Compound & Space group & Functional & Isotropic Eliashberg T_c [K] \\
\hline
pyrite-type rhodium disulfide & - & isotropic Eliashberg theory in PBEsol & 22.2 \\
rhombohedral Li5Ge2 & R-3m & isotropic Eliashberg theory in PBEsol & 0.0 \\
Ba5Tl2In3Sn & P-6m2 & isotropic Eliashberg theory in PBEsol & 0.4 \\
trigonal NbBS & P-3m1 & isotropic Eliashberg theory in PBEsol & 0.4 \\
cubic RhSrH3 & Pm-3m & isotropic Eliashberg theory in r2SCAN & 0.0 \\
orthorhombic AuNaSi & Imm2 & isotropic Eliashberg theory in PBEsol & 0.0 \\
orthorhombic Ru2LaCP & Cmcm & isotropic Eliashberg theory in r2SCAN & 0.0 \\
rocksalt ThGe & - & isotropic Eliashberg theory in PBEsol & 0.0 \\